Calculated properties

HSE06 gives Al on Zr's site next to Ta on Hf's site in HfZrO4 in Pc (polar orthorhombic phase, Hf and Zr in alternate (001) planes, charge -1, spin 1/2, about C1 symmetry, nucleus: Ta with 7 O at 2.01 to 2.29 Å, part of the defect and with the most spin) (remark: transition-metal guests' couplings missed their lab check; the orbital term is left out, and may be large; the isotropic part lacks core polarization; in a test radical the isotropic part was over 25% off the all-electron value) an axial ¹⁸¹Ta hyperfine coupling b (A∥ = a + 2b) of -75.3 MHz. HSE06 on r2SCAN+rVV10 geometries gives GaN with dual cation substitution by Mg (8.33%) and Si (8.33%) in the layered-hexagonal (h-BN-type) phase, layers held planar (ε$_{xx}$ = ε$_{yy}$ = +2% referred to the wurtzite phase's (0001) plane, one SQS realization, Ga$_{40}$Mg$_{4}$Si$_{4}$N$_{48}$) (remark: not checked against measurements) a highest filled level relative to the wurtzite film's (aligned at the anions) of 0.44 eV and a lowest empty level relative to the wurtzite film's (aligned at the anions) of 0.32 eV. ωB97M-V/SMD//B3LYP-D4 gives the intermediate in the aqueous oxidation of the Si-H bond of Si(SiH3)3-H (a cluster model of silicon) by HO2⁻ (1 further explicit water, etchant at 1 mol/L, multistep oxidation; at this point: adduct) a Si-H Wiberg bond order (bond to the leaving group) of 0.71, an intrinsic atomic orbital charge on the central Si of 0.25 e, an intrinsic atomic orbital charge on the leaving H of -0.28 e and a Si-O Wiberg bond order (new bond) of 0.34. r2SCAN ΔSCF on r2SCAN+rVV10 geometries gives a C atom (bonded to H, O and 2 C) of intact adsorbed GaMe2(OiPr) on α-cristobalite SiO$_{2}$(101) with 4.9 Q³ silanols/nm² (surface coverage 0.61 nm⁻²) (remark: its lab check passed, but had no case like this) a core-level C 1s binding energy (from the vacuum level of the adsorbate-free surface, calibrated to one measured line) of 291.84 eV. r2SCAN gives an O atom (bonded to 1 In and 2 Zn; 3.27 Å from the defect) at an O vacancy holding two H (charge +2; as one H on metal and a hydroxyl; the missing O was bonded to 3 In and 1 Zn; nearest metals In at 2.1 Å, In at 2.1 Å, Zn at 2.5 Å, In at 2.6 Å and Zn at 3.2 Å) in amorphous InGaZnO_x (In/Ga/Zn molar ratio 2/1/3) (remark: not checked against measurements; a learned potential made the glass; without the cell's charged background, about 0.2 eV higher per unit of positive charge; with the core hole its sign may differ) an initial-state O 1s binding-energy shift (relative to its element's mean in the defect-free film) of -0.20 eV and an initial-state O 1s binding-energy shift (relative to the same atom without the defect) of 0.21 eV. DD-r2SCAN predicts that Co on the Si site in beta-SiC (total spin moment of 1 μB in the 0 charge state and 2 μB in the -1 charge state, with a metastable structure in the -1 charge state) (remark: such barriers missed their lab check, and real ones can be far lower) has a Marcus capture barrier (electron capture at charge 0) of 0.42 eV and a Marcus capture barrier (hole capture at charge -1) of 1.04 eV. r2SCAN+rVV10 predicts that one He atom on free-standing monolayer 1H-WSe2 with one Se vacancy in the upper face (at the transition state for passing through) has a deformation energy of the sheet of 1.07 eV and a net spin moment of 0.00 μB. r2SCAN predicts that vacancy-mediated migration of K in Ni$_{2}$Al$_{3}$ intermetallic in P$\bar{3}$m1 (substitutional on the Al site, paired with V_Al) has a magnetic moment of K (in the lowest state) of 0 μB, a relaxation volume (in the lowest state) of 2.3 Å³, a shortest K-Al distance (in the lowest state) of 3.28 Å and a shortest K-Ni distance (in the lowest state) of 3.40 Å. PBEsol predicts that lanthanum-doped ZrO$_{2}$ in the polar Pca2_1 phase, La on 6.25% of cation sites with compensating V_O on 1.56% of O sites ((111) layer under equibiaxial strain of +2%, one Zr$_{30}$La$_{2}$O$_{63}$ special quasi-random cell, domain-wall-free switching through Pbcm with oxygen displaced across the cation layers) (remark: the same calculation in r2SCAN+rVV10 missed its lab check; real films switch at far lower fields) has an intrinsic coercive field from the path's steepest slope (forward) of 16.2 MV/cm and an intrinsic coercive field from the path's steepest slope (backward) of 14.9 MV/cm. rev-vdW-DF2 gives a bilayer of H-WSeTe (Se-W-Te from the bottom) on H-WSeTe (Te-W-Se from the bottom) in AbA CbC stacking (anion positions in capital letters, lowest atomic plane first) (remark: not checked against measurements; sensitive to the choice of valence shells) an energy relative to AbA BaB stacking of 14.50 meV per unit cell and an interlayer spacing between the facing atomic planes of 3.147 Å. HSE06 predicts that N_Si + H near the HfO$_{2}$/Si(001) interface (in the silicon, 2.1 Å away from interface 1 with HfO$_{2}$, top (001) face) (remark: one site in one model) has a net spin moment (charge state 0) of 0.00 μB. LAK on r2SCAN geometries predicts that a Zn atom (bonded to 4 O at 1.93 to 2.00 Å) in amorphous ternary oxide containing indium and zinc in a mole ratio of 1 to 2 (defect-free, melt-quenched sample 6) (remark: such values missed their lab check; a learned potential made the glass) has a quadrupole coupling C_Q of ⁶⁷Zn of -4.9 MHz. harmonic transition-state theory on r2SCAN+rVV10//rev-vdW-DF2 gives the reaction Rh(acac)(cod)* → Rh(acac)* + cod* on Rh(111) precovered with 5.7 NH per nm² (1.57 nm² cell, acac: acetylacetonate, cod: 1,5-cyclooctadiene) (remark: the same calculation in rev-vdW-DF2 missed its lab check on clean surfaces' barriers; any barrier to entering the layer is left out; only an estimate, as no saddle converged; the slab's lower magnetic state isn't used; may be too fast, as any rise to the separated fragments isn't counted) a log10 of the reaction probability per collision from the gas (300 °C, if the layer doesn't block it) of -7.6. r2SCAN with HSE06 band edges gives an O interstitial defect in luzonite Ga$_{3}$AlAs$_{4}$ in P$\bar{4}$3m (ordered alloy, under the most favorable growth conditions for the defect, Δμ_O = -4.68 eV relative to the elemental phase) (remark: a lower state may be missing; not checked against measurements) a formation energy with Fermi level at valence band top (charge 0) of 3.12 eV, a formation energy with Fermi level at valence band top (charge -2) of 5.82 eV and a formation energy with Fermi level in mid gap of 3.12 eV. RPBE gives Si DB with Si_2O backbonding near the HfSiO$_{4}$/Si(001) interface (0.7 Å into the Si from interface 1, the upper (001) face of Si against HfSiO4, total charge 0, reaction: Si-H + H′2 → Si-H′ + HH′) (remark: one path at one site in one model; the products have a lower arrangement; the same calculation in HSE06 missed its lab check) an energy of the final state relative to the neutral passivated site alone and H2 in the gas of 0.73 eV. r2SCAN with semicore states predicts that a Ga atom (bonded to 4 O at 1.80 to 1.88 Å) (the lower in coupling of 2 such) in amorphous Ga-Zn oxide (Ga:Zn = 5:1) (defect-free, quenched sample 4) (remark: such values missed their lab check; a learned potential made the glass) has a quadrupole coupling C_Q of ⁷¹Ga of 15.3 MHz. LDA on PBEsol geometries gives Zn randomly substituted for Al in Al$_{3}$Sc intermetallic in Pm$\bar{3}$m (defect-to-lattice-site ratio 2.9:100, corresponding to 4% of the aluminum positions) a density of states at the Fermi level of 0.31 states/(eV atom). r2SCAN on HSE06 geometries gives an O–S defect pair (O$_\text{N}$–S$_\text{N}$) in wurtzite AlN (charge +1, spin 1/2, about C1 symmetry, nucleus: N with 4 Al at 1.86 to 1.90 Å, 1.86 Å from the atom with the most spin) (remark: this charge is never the stable one; in a test radical the isotropic part was over 25% off the all-electron value) an isotropic ¹⁴N hyperfine coupling a of 29.4 MHz and an axial ¹⁴N hyperfine coupling b (A∥ = a + 2b) of 2.49 MHz. PBE0-D3(BJ)/SMD//B3LYP-D4 gives aqueous Y-O scission with HF as the etching species (YF$_{2}$(H$_{2}$O)-OY(OH)$_{2}$(H$_{2}$O) cluster for Y$_{2}$O$_{3}$) (pathway with the entering group first bound to the metal, at 1 M etchant with 3 more explicit waters) (remark: this method missed its lab check; the change with temperature is unreliable; the metal has fewer neighbors than in many solids, so may react far more easily than its film; the metal may hold too few waters; ωB97M-V's barriers on metals are below measured ones; forms with a further bridge, which can be much lower, were left out) a log10 of the Eyring rate per bond in s⁻¹ (80 °C, 1 mol/L of etchant) of 9.2. HISS gives the H-decorated V_O near the interface of SiO$_{2}$ on Si$_{0.5}$Ge$_{0.5}$(001) strained to match Si (distance from interface 1 into the Si$_{0.5}$Ge$_{0.5}$: 0.3 Å) (remark: one site in one model; shallow levels aren't counted) a stable charge with the Fermi level at the VBM of Si0.5Ge0.5 of 1 e and a stable charge with the Fermi level at the CBM of Si0.5Ge0.5 of -1 e. r2SCAN predicts that a Fe interstitial defect in sapphire (Al$_{2}$O$_{3}$) (M$_{tot}$ = 2 μ_B at q = +4, M$_{tot}$ = 1 μ_B at q = +3) (remark: an unsure charge correction; one charge would lose its carrier to a band; such energies were too low in their lab check) has a vertical emission energy if radiative (electron capture at charge +4) of 6.39 eV and a vertical photoionization energy (hole release from charge +4) of 0.76 eV. rev-vdW-DF2 gives the reaction MoO2(acac)2* → MoO(acac)2* + O* on Mo(321) precovered with 5.4 Al per nm² (1.67 nm² cell, acac: acetylacetonate) (remark: this method missed its lab check on clean surfaces' barriers; the clean surface was searched harder than the layer) an energy of the transition state less that on the clean surface, both relative to the gas of 1.39 eV. r2SCAN+rVV10 gives an O atom (bonded to C and Si, and to Si of the surface; O-C 1.49 Å, O-Si 1.85 Å, O-surface Si 1.75 Å) of intact adsorbed Si(OEt)4 on β-Si$_{3}$N$_{4}$ (0001) surface without adsorbates (surface coverage 0.67 nm⁻²) (remark: the surface is metastable, as it has a lower form; partly dissociated, with a bond stretched by over 18%) a height above the adsorbate-free surface's top heavy atom of 1.1 Å. transition-state theory on PBEsol with r2SCAN+rVV10's prefactor gives one adsorbed Mg atom on an Pt(111) substrate (remark: the same calculation in r2SCAN+rVV10 missed its lab check on barriers) a rate per path of hopping in the easiest direction (25 °C) of 1.9e+10 s⁻¹ and a rate per path of hopping in the easiest direction (100 °C) of 5.4e+10 s⁻¹. PBEsol gives the band of the skeletal bend at N bonded to two C and Si (mixed with the skeletal bend at SiH2 bonded to N and O; N-Si stretch of SiH2 bonded to N and O; the 2nd highest in wavenumber of 3 such; one mode per cell) at the reacting site before the step O-SiH2(NEt2)* + H2O → O-SiH2(OH)* + HNEt2 (earlier: SiH2(NEt2)2 binds at O-H and loses NEt2 as HNEt2) on amorphous InGaZnO4 with 6.9 OH per nm² (1.2 nm² cell) (remark: not checked against measurements; one small patch, and a learned potential made the glass) an infrared intensity (per cell, field normal to the surface) of 0.1 km/mol. r2SCAN+rVV10 gives cubic zinc-blende GaN with 16.7% of the cations substituted by Sr and 16.7% by Ge (unstressed, disorder represented by a single Ga$_{32}$Sr$_{8}$Ge$_{8}$N$_{48}$ quasirandom cell) an effective coordination number of N of 3.4 and a mean bond length of N of 1.948 Å. rev-vdW-DF2 predicts that TiBr4 adsorbed on Al-terminated γ-TiAl(110) precovered with 3.7 CH3CH(CH2)CH3 per nm² (cell cross-section 1.37 nm^2) (remark: may include a further rebuilding of the surface; a rough estimate, and no saddle) has an energy to press the molecule through the layer, relative to the gas of 1.06 eV. HISS predicts that a Ge vacancy near the interface of pseudomorphic Ge on Si(001) (3.6 Å into the Ge from interface 1, at a site bonded to 4 Ge) (remark: one site in one model; the same calculation in HSE06 missed its lab check) has an effective correlation energy U (charge -1) of 0.27 eV. PW6B95-D3(BJ) on a saddle from the learned potential OrbMol-v2 predicts that the homogeneous gas-phase protolytic reaction between MoH$_{2}$Cl$_{3}$ and H$_{2}$ producing MoH$_{3}$Cl$_{2}$ and HCl (remark: not checked against measurements; DFT didn't confirm this saddle) has a transition-state electronic energy relative to the separated reactants (doublet path) of 105.2 kJ/mol. HSE06 predicts that a Zn–vacancy defect pair (Zn$_\text{Sn}$–v$_\text{O}$) in rutile SnO$_{2}$ in P4$_{2}$/mnm (charge +1, spin 1/2, about Cs symmetry, nucleus: Sn with 6 O at 2.04 to 2.08 Å, 4.77 Å from the atom with the most spin, mean of 2 alike) (remark: the isotropic part lacks core polarization) has a principal ¹¹⁹Sn hyperfine value (smallest in size) of 10.7 MHz, a principal ¹¹⁹Sn hyperfine value (middle in size) of 14.2 MHz and a principal ¹¹⁹Sn hyperfine value (largest in size) of 14.3 MHz. r2SCAN+rVV10 predicts that the reaction SiH3(NiPr2) → SiH3* + NiPr2* (dissociative adsorption) on bare (10$\bar{1}$0)-oriented wurtzite ZnO substrate (periodic surface cell, 1.34 nm²) (remark: this method missed its lab check on barriers; a barrierless path may exist; a lower path may exist; other bonds change too; the path was followed in a higher electronic state) has an activation barrier (from an intermediate) of 0.68 eV, a transition-state energy (relative to the separated reactants) of -0.82 eV, a reverse barrier (from an intermediate) of 0.58 eV and an overall barrier (largest rise from any state to a later one) of 0.68 eV. r2SCAN molecular dynamics predicts that the recoil ejection of RuO from the surface of O/Ru(10$\bar{1}$0) at a coverage of 13.1 atoms/nm² (RuO incl. shared ligands, outward surface-normal recoil of 10.74 eV (one trajectory), 8 Ru-Ru, 2 Ru-O, 2 O-Ru surface bonds, Ru 1.59 Å below the top atom, 0.92 nm² cell, 0 K) has a magnetic moment within the RuO's atomic spheres (at 13.91 fs) of 0.00 μB, a magnetic moment within the RuO's atomic spheres (at 27.79 fs) of 1.32 μB, a magnetic moment within the RuO's atomic spheres (at 42.79 fs) of 1.38 μB, a magnetic moment within the RuO's atomic spheres (at 59.58 fs) of 1.74 μB, a magnetic moment within the RuO's atomic spheres (at 80.44 fs) of 2.44 μB and a magnetic moment within the RuO's atomic spheres (at 107.44 fs) of 3.23 μB.